Simulation summary

The point defect Cr<sub>Hf</sub> in hafnium zirconate (Pc) (polar orthorhombic phase, Hf and Zr in alternate (001) planes, charge 0, spin 1, about C1 symmetry, nucleus: O with 1 Cr at 1.87 Å and 2 Zr at 2.08 to 2.21 Å, 1.87 Å from the atom with the most spin) was studied in DD-PBE0 on HSE06 geometries, where its ¹⁷O Fermi contact term equals 3.03 MHz, its ¹⁷O dipolar hyperfine coupling T (A∥ = a<sub>iso</sub> + 2T) equals -4.21 MHz, its ¹⁷O nuclear quadrupole coupling e²Qq/h equals -4.20 MHz and its Voronoi spin population of the atom equals -0.007 electrons.

Within HSE06, Hf on Al's site next to a vacancy of O in alpha-Al2O3 (R-3c) (charge -2, spin 1/2, about C1 symmetry, nucleus: O with 4 Al at 1.86 to 2.03 Å, 3.39 Å from the atom with the most spin) is found to have a ¹⁷O Fermi contact term of -47.7 MHz, a ¹⁷O dipolar hyperfine coupling T (A∥ = a<sub>iso</sub> + 2T) of -4.85 MHz, a ¹⁷O nuclear quadrupole coupling e²Qq/h of 1.95 MHz, a quadrupolar asymmetry parameter η<sub>Q</sub> of 0.41, a Voronoi spin population of the atom of 0.038 electrons and a PAW-sphere s spin population of the atom of 0.005 electrons.

The (La<sub>Hf</sub>–Sc<sub>Hf</sub>) defect complex in monoclinic hafnium(IV) oxide (charge -1, spin 1/2, about C1 symmetry, nucleus: O with 1 O at 2.11 Å, 3 Hf at 2.16 to 2.18 Å and 1 Sc at 2.63 Å, 2.11 Å from the atom with the most spin) was studied in r²SCAN on HSE06 geometries (remark: this charge is never the stable one; in a test radical the isotropic part was over 25% off the all-electron value), where its ¹⁷O Fermi contact term equals -98.8 MHz and its ¹⁷O dipolar hyperfine coupling T (A∥ = a<sub>iso</sub> + 2T) equals -72.1 MHz.

Within r²SCAN on HSE06 geometries, Ge on Y's site next to a vacancy of O in cubic Y2O3 (Ia-3) (charge -2, spin 1/2, on the Y site with 6 O at a mean 2.28 Å, about C1 symmetry, nucleus: O with 3 Y at 2.11 to 2.19 Å, 3.3 Å from the atom with the most spin) (remark: in a test radical the isotropic part was over 25% off the all-electron value) is found to have a ¹⁷O Fermi contact term of -12.0 MHz and a ¹⁷O dipolar hyperfine coupling T (A∥ = a<sub>iso</sub> + 2T) of -3.06 MHz.

The (C<sub>O</sub>–Ca<sub>Zr</sub>) defect complex in monoclinic zirconium(IV) oxide (P2<sub>1</sub>/c) (charge -1, spin 1/2, on the O site with 3 Zr at a mean 2.09 Å, about C1 symmetry, nucleus: O with 3 Zr at 2.04 to 2.16 Å, 2.74 Å from the atom with the most spin) was studied in HSE06, where its ¹⁷O Fermi contact term equals -8.20 MHz, its ¹⁷O dipolar hyperfine coupling T (A∥ = a<sub>iso</sub> + 2T) equals -3.80 MHz, its Voronoi spin population of the atom equals 0.030 electrons, its PAW-sphere s spin population of the atom equals 0.001 electrons and its atomic p spin population ρ<sub>p</sub> (PAW sphere) equals 0.017 electrons.

Within DD-PBE0 on HSE06 geometries, the (Sc<sub>Mg</sub>–V<sub>Mg</sub>) defect complex in B1 magnesium monoxide (charge +2, spin 3/2, about C2v symmetry, nucleus: O with 5 Mg at 2.13 to 2.23 Å, with the most spin, mean of 2 alike) is found to have a ¹⁷O Fermi contact term of -17.0 MHz, a ¹⁷O dipolar hyperfine coupling T (A∥ = a<sub>iso</sub> + 2T) of -39.7 MHz, a ¹⁷O nuclear quadrupole coupling e²Qq/h of -15.1 MHz and a Voronoi spin population of the atom of 0.806 electrons.

Within HSE06, Si on Hf's site next to a vacancy of O in HfSiO4 (I41/amd) (charge +1, spin 1/2, about Cs symmetry, nucleus: O with 1 Si at 1.63 Å and 2 Hf at 2.09 to 2.31 Å, 3.27 Å from the atom with the most spin, mean of 2 alike) (remark: this charge is never the stable one) is found to have a ¹⁷O Fermi contact term of -3.80 MHz, a ¹⁷O dipolar hyperfine coupling T (A∥ = a<sub>iso</sub> + 2T) of -1.57 MHz, a Voronoi spin population of the atom of 0.018 electrons and an atomic p spin population ρ<sub>p</sub> (PAW sphere) of 0.006 electrons.